[r²SCAN] LaFe2P2 (space group I4/mmm): net moment = 0.0 μB/atom
[r²SCAN+U and HSE06] LaNiIrO6 (space group P312): static permittivity = 22
[r²SCAN] CaMgIn4S8 (space group R3m), evaluated at temperature T = 300 K: median free path (heat carriers) = 43 nm, median speed (heat carriers) = 2.4 km/s, median lifetime (heat carriers) = 18 ps
[r²SCAN+SOC] indium monosulfide (InS) (space group R-3m), conduction electrons: Seebeck coefficient at 600 K (doping 1e+18 per cm³) = -368 μV/K, Seebeck coefficient at 600 K (doping 1e+19 per cm³) = -183 μV/K, Seebeck coefficient at 600 K (doping 1e+20 per cm³) = -61 μV/K
[HSE06+SOC] alpha-bismuth triborate (space group C2), holes in the valence band: Seebeck coefficient at 300 K (doping 1e+18 per cm³) = 636 μV/K, Seebeck coefficient at 300 K (doping 1e+19 per cm³) = 438 μV/K, Seebeck coefficient at 300 K (doping 1e+20 per cm³) = 244 μV/K, Seebeck coefficient at 300 K (doping 1e+21 per cm³) = 69 μV/K
[r²SCAN+SOC] potassium dodecahydro-closo-dodecaborate (K2B12H12) (space group Fm-3), holes in the valence band (remark: The holes are so heavy that they may hop rather than move in bands, which the calculation assumes): Seebeck coefficient at 900 K (doping 1e+18 per cm³) = 960 μV/K, Seebeck coefficient at 900 K (doping 1e+19 per cm³) = 762 μV/K, Seebeck coefficient at 900 K (doping 1e+20 per cm³) = 563 μV/K, Seebeck coefficient at 900 K (doping 1e+21 per cm³) = 366 μV/K
[HSE06+SOC] zirconium tungstate (ZrW2O8) (space group P2_13), holes in the valence band (remark: The holes are so heavy that they may hop rather than move in bands, which the calculation assumes): Seebeck coefficient at 900 K (doping 1e+18 per cm³) = 816 μV/K, Seebeck coefficient at 900 K (doping 1e+19 per cm³) = 618 μV/K, Seebeck coefficient at 900 K (doping 1e+20 per cm³) = 419 μV/K, Seebeck coefficient at 900 K (doping 1e+21 per cm³) = 217 μV/K
[r²SCAN+rVV10 and r²SCAN] CuGaI4 (space group I-4): electron Frohlich coupling = 1.09, electron polaron binding = 20 meV, electron polaron mass = 0.93 m_e, hole Frohlich coupling = 1.46, hole polaron binding = 27 meV, hole polaron mass = 1.8 m_e
[r²SCAN+U] garnet-type Na3Li3Fe2F12: net moment = 0.0 μB/atom
[r²SCAN] cobalt thiogallate (CoGa2S4) (space group I-42m), evaluated at temperature T = 600 K: cubic forces at classical thermal displacements percent of harmonic = 25, four phonon percent of heat carrying phonons scattering = 12, tunnelling percent of conductivity = 2
[r²SCAN] BaSr2V2O8 (space group R-3m): energy above hull = 0.0 meV/atom, cohesive energy = 6.03 eV/atom, density = 4.77 g/cm³
[r²SCAN] NaVO2F2 (space group P2_1), evaluated at temperature T = 300 K: median speed (heat carriers along the worst direction) = 1.8 km/s, median lifetime (heat carriers along the worst direction) = 2.7 ps
[r²SCAN] PbReO4Cl (space group Pmn2_1): refractive indices for light polarised (along a) = 2.063, refractive indices for light polarised (along b) = 2.036, refractive indices for light polarised (along c) = 1.976
[r²SCAN+rVV10] RbSn2Cl5 (space group I4/mcm): percent change of axes for 1 percent of volume (a) = 0.24, percent change of axes for 1 percent of volume (c) = 0.53
[r²SCAN] CaTi2SnO6 (space group Amm2) (remark: signs depend on the cell's orientation): piezoelectric stress coefficient (e15) = -1.17 C/m², piezoelectric stress coefficient (e24) = -1.39 C/m², piezoelectric stress coefficient (e31) = -0.69 C/m², piezoelectric stress coefficient (e32) = -0.74 C/m², piezoelectric stress coefficient (e33) = -1.51 C/m²
[r²SCAN] NaAlP2S6 (space group Fdd2): largest shear thickness coupling k2 = 1.0 %, largest clamped film e31f = 0.12 C/m², largest harvesting figure = 0.29 GPa